Task: estimate the ωB97X-D3(BJ) result for gaseous SbMe2(OSiMe3)⁻ (doublet, anion of: dimethyl(trimethylsiloxo)antimony) (remark: the ion is at best metastable).
Answer: distance from central Sb to ligand C 2.152 Å, d(Sb–O) 2.486 Å, C–Sb–C angle 95 deg, smallest angle between Sb–C and Sb–O bonds at the same Sb atom 80 deg and maximum bond angle θ(C-Sb-O) 82 deg